Computed values

## ZrNi2Si2 (space group #139), germanium replacing nickel (Ge_Ni), sublattice concentration 1/10
mBEEF results
density of states N(E) averaged over approximately E_F ± 0.4 eV: 0.422 states/eV per atom

## La3FeC3 (space group #63)
DFT-PBEsol results
density of states N(E) averaged over approximately E_F ± 0.4 eV: 0.647 states/eV per atom
near-E_F spin polarization: -0.34 %
polycrystalline shear modulus in the Voigt-Reuss-Hill approximation: 23.02 GPa
Young's modulus (Voigt–Reuss–Hill average): 63.96 GPa
largest atomic spin magnetic moment: 0.371 Bohr magnetons
Poisson's ratio (Voigt–Reuss–Hill average): 0.389

## MoVS3Se (space group #8)
rVV10 results
density of states N(E) averaged over approximately E_F ± 0.4 eV: 0.579 states/eV per atom

## MoPtPdNi (space group #99), iron replacing platinum (Fe_Pt), sublattice concentration 1/8
DFT-r2SCAN results
density of states N(E) averaged over approximately E_F ± 0.4 eV: 0.837 states/eV per atom
near-E_F spin polarization: -4.92 %
net spin magnetisation per cell: 3.791 Bohr magnetons
largest atomic spin magnetic moment: 3.226 Bohr magnetons

## Sr3CaY2O6 (space group #8)
DFT-r2SCAN results
density of states N(E) averaged over approximately E_F ± 0.4 eV: 0.215 states/eV per atom
ΔH_mix relative to Ca2YO3 (P-3m1) and Sr2YO3 (P-3m1): 10.83 meV per atom

## Hf4TaSSe9 (space group P1), neutral Hf vacancy (site 2 of 4), 30-atom cell
DFT-r2SCAN results
remark: doubtful: the cell, or its vacuum, may be too small for this result
density of states N(E) averaged over approximately E_F ± 0.4 eV: 0.105 states/eV per atom

## YPd2Si2 (space group #139), platinum replacing palladium (Pt_Pd), 10% Pt-doped
TASK results
density of states N(E) averaged over approximately E_F ± 0.4 eV: 0.414 states/eV per atom

## PtCu2 (space group I41/amd)
DFT-r2SCAN results
density of states N(E) averaged over approximately E_F ± 0.4 eV: 0.492 states/eV per atom

## Sc4CuC2Sb (space group #187)
optB88-vdW results
density of states N(E) averaged over approximately E_F ± 0.4 eV: 0.499 states/eV per atom

## Sc3Si5 (space group #157), neutral interstitial silicon (Si_i), supercell size: 24 atoms
DFT-r2SCAN results
remark: doubtful: the average over energy may be far from the value at the Fermi level itself, and can even change the other way
density of states N(E) averaged over approximately E_F ± 0.4 eV: 0.387 states/eV per atom

## Sr2In3 (space group #43)
DFT-PBEsol results
density of states N(E) averaged over approximately E_F ± 0.4 eV: 0.566 states/eV per atom

## Co7Pd3 (space group #187)
DFT-PBEsol results
density of states N(E) averaged over approximately E_F ± 0.4 eV: 1.038 states/eV per atom
near-E_F spin polarization: -62.45 %
polycrystalline shear modulus in the Voigt-Reuss-Hill approximation: 95.08 GPa
Young's modulus (Voigt–Reuss–Hill average): 249.8 GPa
elastic stiffness constant C11: 368.1 GPa
elastic stiffness constant C12: 173.6 GPa